DFT (PBEsol) run on Y2CuIn [Fm-3m] finished: elastic constant C44 = 38.14 GPa, Poisson's ratio (Hill average) = 0.314, longitudinal speed of sound in a polycrystal = 4.149 km/s, transverse speed of sound in a polycrystal = 2.162 km/s, elastic Debye temperature = 252.2 K
MACE-MPA-0 (machine-learned potential) run on MgY2SiN4 [I-42m] finished: elastic constant C44 = 45.40 GPa, Poisson's ratio (Hill average) = 0.356, longitudinal speed of sound in a polycrystal = 6.405 km/s, transverse speed of sound in a polycrystal = 3.031 km/s, elastic Debye temperature = 416.3 K
PET-OMAD-S (machine-learned potential) run on Y3In3ZrTe8 [R-3m] finished: elastic constant C44 = 27.84 GPa, Poisson's ratio (Hill average) = 0.182, longitudinal speed of sound in a polycrystal = 3.110 km/s, transverse speed of sound in a polycrystal = 1.938 km/s, elastic Debye temperature = 198.9 K
MACE-MPA-0 (machine-learned potential) run on Sc2NO [R-3m] finished: elastic constant C44 = 121.3 GPa, Poisson's ratio (Hill average) = 0.215, longitudinal speed of sound in a polycrystal = 8.633 km/s, transverse speed of sound in a polycrystal = 5.203 km/s, elastic Debye temperature = 763.0 K
BEEF-vdW run on AgCuTlInTe4 [I-4] finished: elastic constant C44 = 17.90 GPa, Poisson's ratio (Hill average) = 0.331, longitudinal speed of sound in a polycrystal = 2.878 km/s, transverse speed of sound in a polycrystal = 1.448 km/s, elastic Debye temperature = 148.0 K
r2SCAN meta-GGA run on rocksalt ThN finished: elastic constant C44 = 77.71 GPa, Poisson's ratio (Hill average) = 0.291, longitudinal speed of sound in a polycrystal = 5.104 km/s, transverse speed of sound in a polycrystal = 2.772 km/s, elastic Debye temperature = 356.2 K; vs expt.: Debye temperature 284 K (calorimetric)
MACE-MPA-0 (machine-learned potential) run on CoAgSn4 [P4/mmm] finished: elastic constant C44 = 16.15 GPa, Poisson's ratio (Hill average) = 0.353, longitudinal speed of sound in a polycrystal = 3.532 km/s, transverse speed of sound in a polycrystal = 1.684 km/s, elastic Debye temperature = 198.0 K
GFN1-xTB (tight binding) run on AlP3 [R-3m] finished: elastic constant C44 = 59.39 GPa, Poisson's ratio (Hill average) = 0.235, longitudinal speed of sound in a polycrystal = 7.256 km/s, transverse speed of sound in a polycrystal = 4.272 km/s, elastic Debye temperature = 553.6 K
PET-OMat-S (machine-learned potential) run on SrNiCuSi [R3m] finished: elastic constant C44 = 14.09 GPa, Poisson's ratio (Hill average) = 0.310, longitudinal speed of sound in a polycrystal = 4.622 km/s, transverse speed of sound in a polycrystal = 2.425 km/s, elastic Debye temperature = 301.8 K
PET-OMat-S (machine-learned potential) run on Hg4STe3 [P3m1] finished: elastic constant C44 = 11.86 GPa, Poisson's ratio (Hill average) = 0.336, longitudinal speed of sound in a polycrystal = 2.688 km/s, transverse speed of sound in a polycrystal = 1.337 km/s, elastic Debye temperature = 137.4 K
Hartree-Fock run on CdZnAlIn3O8 [R3m] (remark: doubtful: the cell is unstable against strain in DFT) finished: elastic constant C44 = 27.46 GPa, Poisson's ratio (Hill average) = 0.409, longitudinal speed of sound in a polycrystal = 5.782 km/s, transverse speed of sound in a polycrystal = 2.269 km/s, elastic Debye temperature = 330.2 K
PET-MAD-S 1.6 (machine-learned potential) run on Cd4SnS5 [I4/mmm] finished: elastic constant C44 = 29.96 GPa, Poisson's ratio (Hill average) = 0.301, longitudinal speed of sound in a polycrystal = 4.441 km/s, transverse speed of sound in a polycrystal = 2.370 km/s, elastic Debye temperature = 286.0 K
SevenNet-l3i5+D3(BJ) (machine-learned potential) run on ScBiO2I2 [P4mm] finished: elastic constant C44 = 4.44 GPa, Poisson's ratio (Hill average) = 0.319
PET-MAD-S 1.6 (machine-learned potential) run on B3PAsSb [P3m1] finished: elastic constant C44 = 98.90 GPa, Poisson's ratio (Hill average) = 0.175, Vickers hardness (empirical estimate) = 16.73 GPa, longitudinal speed of sound in a polycrystal = 7.510 km/s, transverse speed of sound in a polycrystal = 4.712 km/s, elastic Debye temperature = 634.6 K
MACE-MPA-0 (machine-learned potential) run on Ti2MoNbRu4 [P4/mmm] finished: elastic constant C44 = 61.03 GPa, Poisson's ratio (Hill average) = 0.418, longitudinal speed of sound in a polycrystal = 5.379 km/s, transverse speed of sound in a polycrystal = 2.023 km/s, elastic Debye temperature = 276.8 K
SevenNet-l3i5+D3(BJ) (machine-learned potential) run on SeP2O6F2 [P-3] finished: elastic constant C44 = 18.73 GPa, Poisson's ratio (Hill average) = 0.208